Simulation summary

Task: estimate the rev-vdW-DF2 result for the band of the C-H stretch of CH2 bonded to two C (the lower in wavenumber of 2 such; one mode per cell) at the reacting site after the step Ru(chd)(CO)3 → Ru(chd)(CO)2* + CO (chd = 1,3-cyclohexadiene) on α-cristobalite SiO2(101) with 4.9 single silanols per nm² (1.6 nm² cell) (remark: such values missed their lab check in r2SCAN+rVV10; the product may have lower forms).
Answer: wave number (harmonic) 2904 1/cm

Task: estimate the PBEsol at r²SCAN's lattice result for a pair made of silicon on the carbon site and a vanadium dopant on a silicon site in 4H-SiC [P6_3mc] (4H polytype, charge +3, Cs symmetry, local vibrational mode: the highest of 4, mainly a stretch of C-Si) (remark: may lie within the host's longitudinal optical band).
Answer: wave number within the harmonic approximation 968 1/cm

Task: estimate the r2SCAN result for Li on Ga's site next to N on O's site in β-Ga2O3 [C2/m] (charge +3, at a 4-fold site of Ga and a 3-fold site of O, C1 symmetry, local vibrational mode: the 3rd highest of 3) (remark: its lab check passed, but had no case like this; may lie within the host's longitudinal optical band).
Answer: wave number within the harmonic approximation 829 1/cm and harmonic frequency with ⁶Li replacing ⁷Li at the defect's Li site 848 1/cm

Q: What does PBEsol give for the band of the O-H stretch of OH bonded to Hf (one mode per cell) at the reacting site before the step OH* + MeSO3H → O3SMe* + H2O on hydroxylated monoclinic HfO2(-111), with 2.3 terminal OH and 2.3 bridging OH per nm² (1.3 nm² cell) (remark: such values missed their lab check in r2SCAN+rVV10)?
A: The wave number (harmonic) is 3704 1/cm.

Q: What does r2SCAN give for the aluminum-vacancy pair (Al_{Ga}–V_{Ga}) in wurtzite GaN (charge -2, C1 symmetry, local vibrational mode: the highest of 5 found about its light atoms, mainly a stretch of N-Al)?
A: The wave number within the harmonic approximation is 845 1/cm and the mode wavenumber in the harmonic approximation (one N 1.80 Å from the defect's Al labelled as ¹⁵N rather than ¹⁴N) is 824 1/cm.

Q: What does rev-vdW-DF2 give for the band of the bend of H bonded to Si and Sn (the lower in wavenumber of 2 such; one mode per cell) at the reacting site after the step SnH4(g) → SnH3* + H* (at neighbouring atoms of two dimers in one row (bare Si and bare Ge)) on clean Si(001)-2×1 (2.4 nm² cell) (remark: the product may have lower forms; less sure, as it couples to atoms that were held)?
A: The wave number (harmonic) is 524 1/cm.

Q: What does PBEsol give for the band of the antisymmetric C-H stretch of CH3 bonded to N (mixed with the C-H stretch of CH3 bonded to N; the 3rd highest in wavenumber of 3 such; 2 modes per cell) at the reacting site after the step Hf(NMe2)4 → Hf(NMe2)3* + NMe2* on bare (10-10) surface of AlN (cell covering 0.9 square nanometres) (remark: the product may have lower forms)?
A: The intensity-weighted mean harmonic frequency is 2879 1/cm.

Task: estimate the rev-vdW-DF2 result for the band of the wag of NH2 bonded to Si (the higher in wavenumber of 2 such; one mode per cell) at the reacting site after the step N-H* + SiMe3(NMe2) → N-SiMe3* + HNMe2 on amorphous Si3N4 with surface NH2 (4.3 nm⁻²) and NH (4.3 nm⁻²) (cell covering 1.2 square nanometres) (remark: such values missed their lab check in r2SCAN+rVV10; one small patch, and a learned potential made the glass; the product may have lower forms).
Answer: wave number (harmonic) 728 1/cm

Q: What does r²SCAN+rVV10 give for the band of the bend of OH bonded to Ga and In (the highest in wavenumber of 4 such; one mode per cell) at the reacting site before the step O-SiH2(NEt2)* + H2O → O-SiH2(OH)* + HNEt2 (earlier: SiH2(NEt2)2 binds at O-H and loses NEt2 as HNEt2) on amorphous InGaZnO4 with 6.9 OH per nm² (1.2 nm² cell) (remark: such values missed their lab check in r2SCAN+rVV10; one small patch, and a learned potential made the glass)?
A: The wave number (harmonic) is 1164 1/cm.